Calculated properties

binary-encounter-Bethe (BEB) theory on Hartree-Fock orbitals with an ωB97M-V threshold gives gaseous MgH(tBu) (name: (tert-butyl)hydridomagnesium) (remark: this method missed its lab check) a peak total electron-impact ionization cross section of 14.7 Å².
binary-encounter-Bethe (BEB) theory on G0W0 levels//ωB97X-D3(BJ) predicts that gaseous SiH2(NMe2)2 (name: bis(dimethylamino)silane) (remark: this method missed its lab check) has a peak total electron-impact ionization cross section of 21.2 Å².
binary-encounter-Bethe (BEB) theory on Hartree-Fock orbitals with an ωB97M-V threshold gives gaseous Si(NMe2)2(OH) (name: bis(dimethylamido)(hydroxo)silicon) (remark: this method missed its lab check) a peak total electron-impact ionization cross section of 20.0 Å².
binary-encounter-Bethe (BEB) theory on G0W0 levels//ωB97X-D3(BJ) predicts that gaseous InH3(OH2) (name: aquatrihydridoindium) (remark: this method missed its lab check) has a peak total electron-impact ionization cross section of 8.31 Å².